Simulation summary

With r2SCAN ΔSCF, we obtain for a Ga atom (neighbours O at 1.86, 1.89 and 1.90 Å; H at 1.54 Å; nearest metal Ga at 3.09 Å; 1.54 Å from the defect) at an O vacancy holding one H (charge -1; as H on metal; the missing O was bonded to 3 Ga; nearest metals Ga at 1.7 Å, Ga at 1.8 Å, Ga at 2.2 Å, In at 3.2 Å and Ga at 3.4 Å) in indium gallium oxide (amorphous, 1 In per 5 Ga) (remark: not checked against measurements; a learned potential made the glass; metals trap two of the electrons, and in HSE06 such forms are almost never as stable as charge +1; without the cell's charged background, about 0.2 eV higher per unit of positive charge) a core-level Ga 2p binding-energy shift (relative to its element's mean in the defect-free film) of 0.26 eV.
With DFT (r2SCAN), we obtain for F on N's site at the threading edge (a-type) dislocation in GaN in P63mc (Burgers vector 1/3⟨11-20⟩, line along [0001], glide plane (1-100), core structure: 8 ring, one defect per 10.4 Å of line) (remark: not checked against measurements) a transition level above the bulk valence band (+2/+1, at the core) of 0.74 eV, a transition level above the bulk valence band (+1/0, at the core) of 0.94 eV, a transition level above the bulk valence band (0/-2, at the core) of 1.63 eV and a transition level above the bulk valence band (+2/0, in the bulk) of 2.10 eV.
Calculations on the gas-phase ligand exchange TaI5 + Al(N(CH3)2)3 → Ta(N(CH3)2)I4 + Al(N(CH3)2)2I with transition-state theory with Eckart tunneling on ωB97M-V//ωB97X-D3(BJ) (remark: not checked against measurements; in ωB97M-V at 300 °C it's limited by collisions, so only an upper bound; one step's saddle wasn't found in DFT; overstated, as the saddle lies below the reactants) yield a log10 of the reaction probability per collision (100 °C, high-pressure limit) of 0.0, a log10 of the reaction probability per collision (200 °C, high-pressure limit) of 0.0, a log10 of the reaction probability per collision (300 °C, high-pressure limit) of -0.1 and a log10 of the reaction probability per collision (400 °C, high-pressure limit) of -0.5.
With LAK on r2SCAN geometries, we obtain for an O atom (bonded to 2 Ga and 1 Zn; 2.77 Å from the defect) (the lower in coupling of 2 such) at interstitial H (charge -1; as H on metal; nearest metals Ga at 1.6 Å, Ga at 2.7 Å, Zn at 3.0 Å, Zn at 3.0 Å and Ga at 3.1 Å) in amorphous Ga-Zn oxide (Ga:Zn = 2:1) (remark: such values missed their lab check; a learned potential made the glass; usually not the lowest form at this charge) a quadrupole coupling C_Q of ¹⁷O of 5.03 MHz.
Calculations on substitutional Mn on Al sites at the NiAl(110)/TaN(0001) interface (WC-type TaN, Ta-terminated) (A = 1.51 nm² per solute, coincidence lattice of 13:20 surface meshes, azimuthal rotation 16.1°, TaN strained by 1.5% and -0.6%) with RPBE (remark: the same calculation in r2SCAN missed its lab check; an idealized interface, with no sites tried inside the TaN; the conductor would break within itself first) yield a Rice-Wang change in the work of separation per solute atom (negative if embrittling) (solute on the NiAl fracture surface) of 0.32 eV.
With LAK on r2SCAN geometries, we obtain for an O atom (bonded to 2 In and 2 Ga; 3.39 Å from the defect) at an O vacancy (charge +2; the missing O was bonded to 3 In and 1 Ga; nearest metals In at 2.4 Å, In at 2.5 Å, Ga at 2.7 Å, In at 2.7 Å and Ga at 3.2 Å) in amorphous In-Ga oxide (In:Ga = 1:1) (remark: such values missed their lab check; a learned potential made the glass; the structure isn't a minimum in HSE06; the sign means little, as η is near 1) a quadrupole coupling C_Q of ¹⁷O of -2.79 MHz.
Calculations on the gas-phase ligand exchange Hf(N(CH3)2)3Cp + AlCl3 → Hf(N(CH3)2)3Cl + AlCpCl2 with transition-state theory with Eckart tunneling on r2SCAN-D4//ωB97X-D3(BJ) (remark: not checked against measurements; overstated, as the saddle lies below the reactants; the pair may be trapped as a complex) yield a log10 of the rate constant in cm³ molecule⁻¹ s⁻¹ (100 °C, high-pressure limit) of -10.7, a log10 of the rate constant in cm³ molecule⁻¹ s⁻¹ (200 °C, high-pressure limit) of -12.0, a log10 of the rate constant in cm³ molecule⁻¹ s⁻¹ (300 °C, high-pressure limit) of -12.9 and a log10 of the rate constant in cm³ molecule⁻¹ s⁻¹ (400 °C, high-pressure limit) of -13.5.
Calculations on the loss of one H atom from adsorbed NH3 to the Rh(211) surface, leaving NH2* and H*, at a NH precoverage of 9.4 per nm² (slab cell with a surface area of 1.07 nm²) with RPBE//rev-vdW-DF2 (remark: not checked against measurements) yield a reaction energy (each species adsorbed separately) of 0.55 eV.